Calculations on the reaction OH* + BuSH → SBu* + H2O (BuSH = butanethiol) on amorphous SiO2 with 4.1×10¹⁴ OH/cm² (in-plane cell area 1.45 nm², pressure of the gas 10 Pa) with transition-state theory on r2SCAN+rVV10 (remark: this method missed its lab check on sticking probabilities; one patch of a glass that a learned potential made; the slab has a lower form) yield a log₁₀ of the net reaction rate per surface site (s⁻¹) at 150 °C, side reactions ignored of -9.5, a log₁₀ of the net reaction rate per surface site (s⁻¹) at 250 °C, side reactions ignored of -8.0, a log₁₀ of the net reaction rate per surface site (s⁻¹) at 350 °C, side reactions ignored of -6.9 and a log₁₀ of the net reaction rate per surface site (s⁻¹) at 450 °C, side reactions ignored of -6.1.